trigonal CdScSbTe (P3m1, #156) | HSE06 | calculated bandgap: 0.7 eV
V3Cr3BP2 (P-62m) | r2SCAN | modulus of rigidity: 146.8 GPa | elastic modulus: 362 GPa